Simulation summary

We ran HSE06 on NaLa2TlSe3S [P1] and found that its E − E(Pm ordering) is 3.799 meV/atom. When Co3RuNi4Si4 [P-1] is calculated with SevenNet-l3i5 (machine-learned potential) (remark: doubtful: it relaxed to a cell whose proportions differ from the given one's by over 8%), the E − E(Pm ordering) is 3.132 meV/atom. We ran r²SCAN0 on Ba2Zn2Se3S [P1] (remark: doubtful: it includes the strain energy of another functional's geometry) and found that its E − E(Pm ordering) is 1.371 meV/atom. When BaSrH2Br4 [P1] (P1 order with 67% unlike pairs) is calculated with rMS-RPBEl (remark: doubtful: it includes the strain energy of another functional's geometry), the E − E(Pm ordering) is 1.131 meV/atom.